First-principles data

| formula | symmetry | method | first-neighbor distance r(U–O) [Å] | first-neighbor distance r(Pu–O) [Å] |
|---|---|---|---|---|
| U2Pu3O10 | C2/m | r2SCAN+U | 2.34 | 2.35 |